Computed values

the Σ81 (778)[1-10] symmetric tilt grain boundary in bcc W was studied in LAK + Landauer transport (remark: the same calculation in r2SCAN missed its lab check), where its Sharvin-corrected specific resistance equals 1.56 fΩ m², its average reflection probability R equals 53.4 % and its Landauer conductance per unit cross-sectional area equals 0.3424 ×10¹⁵ S/m².
the asymmetric 48.9° grain boundary (1 -4 0)/(-10 -2 7) (Σ51) in fcc Al was studied in PBEsol + Landauer transport (remark: the same calculation in r2SCAN missed its lab check), where its Sharvin-corrected specific resistance equals 0.348 fΩ m², its average electron reflection coefficient, incident from the (1 -4 0) grain equals 35.9 %, its average electron reflection coefficient, incident from the (-10 -2 7) grain equals 32.8 % and its Landauer conductance per unit cross-sectional area equals 0.9868 ×10¹⁵ S/m².
the (1 1 1) antiphase boundary with Os excess and displacement vector 1/2[1 -1 1] in CsCl-structured OsAl was studied in LAK + Landauer transport (remark: the same calculation in r2SCAN missed its lab check on pure metals' clean boundaries), where its Sharvin-corrected specific resistance equals 3.76 fΩ m², its average reflection probability R equals 83.6 % and its Landauer conductance per unit cross-sectional area equals 0.2223 ×10¹⁵ S/m².
Within LAK + Landauer transport, the hcp Ru(0001) / 3 atomic planes of N-terminated rock-salt TiN(111) / fcc Rh(111) junction (bottom-up layer order, 9:7:9 surface meshes in the common cell, largest strain 1.4%, in-plane misorientation of close-packed rows 19° between layers 1 and 2 and 19° between layers 2 and 3) (remark: the same calculation in r2SCAN missed its lab check on sharp joins of pure metals; an idealized interface) is found to have a Sharvin-corrected specific resistance of 3.51 fΩ m², a ⟨R⟩ for electrons impinging from the bottom Ru lead of 85.6 %, a mean probability of electron backscattering into the upper Rh for incidence from that side of 88.8 % and a Landauer conductance per unit cross-sectional area of 0.2489 ×10¹⁵ S/m².
Within PBEsol + Landauer transport, the (31-43) TB in hcp-Ru (remark: the same calculation in r2SCAN missed its lab check) is found to have a Sharvin-corrected specific resistance of 0.598 fΩ m², an average reflection probability R of 48.9 % and a Landauer conductance per unit cross-sectional area of 0.8176 ×10¹⁵ S/m².
Within r2SCAN + Landauer transport, the TiSi<sub>2</sub>(001)/S/TiSi<sub>2</sub>(001) sandwich structure (C54 TiSi<sub>2</sub>, 6.8 S atoms per nm²) (stack reads bottom to top, no relative rotation of close-packed rows, lattice constants a < b < c) (remark: this method missed its lab check on sharp joins of pure metals; an idealized interface; a lower structure may exist) is found to have a Sharvin-corrected specific resistance of 2.56 fΩ m², an average reflection probability R of 57.9 % and a Landauer conductance per unit cross-sectional area of 0.2266 ×10¹⁵ S/m².
the asymmetric 70.5° tilt grain boundary about [110], (0 0 1)/(-2 2 1) in fcc Cu was studied in PBEsol + Landauer transport (remark: the same calculation in r2SCAN missed its lab check; a lower structure may exist), where its Sharvin-corrected specific resistance equals 0.122 fΩ m², its average electron reflection coefficient, incident from the (0 0 1) grain equals 11.2 %, its average electron reflection coefficient, incident from the (-2 2 1) grain equals 13.0 % and its Landauer conductance per unit cross-sectional area equals 0.9886 ×10¹⁵ S/m².
the Σ3 (111)[1-10] symmetric tilt grain boundary in CsCl-type IrAl was studied in PBEsol+SOC + Landauer transport (remark: the same calculation in r2SCAN missed its lab check on pure metals' clean boundaries; may not be converged), where its Sharvin-corrected specific resistance equals 10.4 fΩ m², its average reflection probability R equals 76.2 % and its Landauer conductance per unit cross-sectional area equals 0.07325 ×10¹⁵ S/m².
the (31-44) twin boundary in hcp Re was studied in LAK + Landauer transport (remark: the same calculation in r2SCAN missed its lab check), where its Sharvin-corrected specific resistance equals 1.49 fΩ m², its average reflection probability R equals 63.1 % and its Landauer conductance per unit cross-sectional area equals 0.4223 ×10¹⁵ S/m².
the fcc Rh(111) / 12.4 S atoms per nm² / fcc Rh(111) junction (listed from the bottom up, close-packed rows parallel, the two leads twinned) was studied in r2SCAN + Landauer transport (remark: this method missed its lab check on sharp joins of pure metals; an idealized interface; it has moments that may be an artifact; a lower structure may exist), where its Sharvin-corrected specific resistance equals 1.03 fΩ m², its average reflection probability R equals 69.0 % and its Landauer conductance per unit cross-sectional area equals 0.6728 ×10¹⁵ S/m².
Within r2SCAN + Landauer transport, the Σ13 (320)[001] symmetric tilt grain boundary in bcc Nb (remark: this method missed its lab check) is found to have a Sharvin-corrected specific resistance of 0.500 fΩ m², an average reflection probability R of 48.5 % and a Landauer conductance per unit cross-sectional area of 0.9709 ×10¹⁵ S/m².
Within r2SCAN + Landauer transport, the Σ33 (554)[1-10] symmetric tilt grain boundary in bcc Mo (remark: this method missed its lab check; may not be converged) is found to have a Sharvin-corrected specific resistance of 0.828 fΩ m², an average reflection probability R of 50.0 % and a Landauer conductance per unit cross-sectional area of 0.6038 ×10¹⁵ S/m².
Within r2SCAN + Landauer transport, the fcc Cu(111) / bcc W(110) junction (bottom-to-top order, 10:8 surface-cell match, maximum strain 1.2%, 6° twist between close-packed rows of successive crystals) (remark: this method missed its lab check; an idealized interface) is found to have a Sharvin-corrected specific resistance of 2.85 fΩ m², a ⟨R⟩ for electrons impinging from the bottom Cu lead of 77.0 %, a mean probability of electron backscattering into the upper W for incidence from that side of 68.9 % and a Landauer conductance per unit cross-sectional area of 0.2556 ×10¹⁵ S/m².
Within r2SCAN + Landauer transport, the bcc Mo(110) / 4 atomic planes of fcc Rh(111) / bcc Mo(110) junction (bottom-up layer order, 5:6:5 surface meshes in the common cell, largest strain 2.8%, in-plane misorientation of close-packed rows 19° between layers 1 and 2 and 19° between layers 2 and 3) (remark: this method missed its lab check on sharp joins of pure metals; an idealized interface) is found to have a Sharvin-corrected specific resistance of 1.73 fΩ m², an average reflection probability R of 66.0 % and a Landauer conductance per unit cross-sectional area of 0.3817 ×10¹⁵ S/m².
Within PBEsol+SOC + Landauer transport, the bcc W(110) / Si-terminated fluorite NiSi2(111) junction (bottom-to-top order, 15:8 surface-cell match, maximum strain 2%, 5° twist between close-packed rows of successive crystals) (remark: the same calculation in r2SCAN missed its lab check on sharp joins of pure metals; an idealized interface) is found to have a Sharvin-corrected specific resistance of 2.65 fΩ m², a ⟨R⟩ for electrons impinging from the bottom W lead of 69.1 %, a mean interface reflection probability for electrons from the upper NiSi<sub>2</sub> of 58.5 % and a Landauer conductance per unit cross-sectional area of 0.2413 ×10¹⁵ S/m².
Within PBEsol+SOC + Landauer transport, the Σ83 (119)[1-10] symmetric tilt grain boundary in fcc Au (remark: the same calculation in r2SCAN missed its lab check; may include another fault beside the boundary; a lower structure may exist; may depend on the cell's size) is found to have a Sharvin-corrected specific resistance of 0.168 fΩ m², an average reflection probability R of 12.8 % and a Landauer conductance per unit cross-sectional area of 0.7604 ×10¹⁵ S/m².
two CsCl-type RuAl(110) electrodes joined by 3.2 C atoms per nm² (written bottom/top, parallel close-packed rows) was studied in LAK + Landauer transport (remark: the same calculation in r2SCAN missed its lab check on sharp joins of pure metals; an idealized interface; a lower structure may exist), where its Sharvin-corrected specific resistance equals 0.513 fΩ m², its average reflection probability R equals 41.0 % and its Landauer conductance per unit cross-sectional area equals 0.7996 ×10¹⁵ S/m².
the Σ17 (334)[1-10] symmetric tilt grain boundary in bcc Ta was studied in PBEsol + Landauer transport (remark: the same calculation in r2SCAN missed its lab check; may include another fault beside the boundary; a lower structure may exist), where its Sharvin-corrected specific resistance equals 0.628 fΩ m², its average reflection probability R equals 52.6 % and its Landauer conductance per unit cross-sectional area equals 0.8373 ×10¹⁵ S/m².
the Σ19 (532)[-111] symmetric tilt grain boundary in fcc Ir was studied in PBEsol+SOC + Landauer transport (remark: the same calculation in r2SCAN missed its lab check), where its Sharvin-corrected specific resistance equals 0.648 fΩ m², its average reflection probability R equals 55.3 % and its Landauer conductance per unit cross-sectional area equals 0.8525 ×10¹⁵ S/m².
Within PBEsol + Landauer transport, the Σ3 (11-1)/(-1-15)[1-10] asymmetric tilt grain boundary of CsCl-structured NiAl (remark: the same calculation in r2SCAN missed its lab check on pure metals' clean boundaries) is found to have a Sharvin-corrected specific resistance of 0.499 fΩ m², an average electron reflection coefficient, incident from the (11-1) grain of 36.9 %, an average electron reflection coefficient, incident from the (-1-15) grain of 31.5 % and a Landauer conductance per unit cross-sectional area of 0.6844 ×10¹⁵ S/m².
the bcc Mo(110) / 3.1 O atoms per nm² / hcp Ru(0001) junction (bottom-to-top order, 14:15 surface-cell match, maximum strain 1.4%, 11° twist between close-packed rows of successive crystals) was studied in LAK + Landauer transport (remark: the same calculation in r2SCAN missed its lab check on sharp joins of pure metals; an idealized interface), where its Sharvin-corrected specific resistance equals 1.04 fΩ m², its ⟨R⟩ for electrons impinging from the bottom Mo lead equals 50.5 %, its mean probability of electron backscattering into the upper Ru for incidence from that side equals 66.4 % and its Landauer conductance per unit cross-sectional area equals 0.5635 ×10¹⁵ S/m².
the asymmetric 77° grain boundary (1 0 0)/(3 -2 6) in MnP-type NiSi was studied in r2SCAN + Landauer transport (remark: this method missed its lab check on pure metals' clean boundaries; a form of nearly equal energy has another resistance; may not be converged), where its Sharvin-corrected specific resistance equals 2.34 fΩ m², its average electron reflection coefficient, incident from the (1 0 0) grain equals 60.8 %, its average electron reflection coefficient, incident from the (3 -2 6) grain equals 56.3 % and its Landauer conductance per unit cross-sectional area equals 0.2505 ×10¹⁵ S/m².
the Σ13(320)[001] symmetric tilt GB in fcc Ag was studied in LAK + Landauer transport (remark: the same calculation in r2SCAN missed its lab check), where its Sharvin-corrected specific resistance equals 0.113 fΩ m², its average reflection probability R equals 9.23 % and its Landauer conductance per unit cross-sectional area equals 0.8167 ×10¹⁵ S/m².
the Si-terminated fluorite CoSi2(111) / B20 CoSi(001) junction (bottom-to-top order, 5:3 surface-cell match, maximum strain 2.5%, 7° twist between close-packed rows of successive crystals) was studied in PBEsol + Landauer transport (remark: the same calculation in r2SCAN missed its lab check on sharp joins of pure metals; an idealized interface; sensitive to the cell, as the crystal has few channels; its magnetic state is unsure), where its Sharvin-corrected specific resistance equals 23.6 fΩ m², its average reflection probability for electrons incident from the lower CoSi<sub>2</sub> equals 96.1 %, its mean interface reflection probability for electrons from the upper CoSi equals 60.2 % and its Landauer conductance per unit cross-sectional area equals 0.03308 ×10¹⁵ S/m².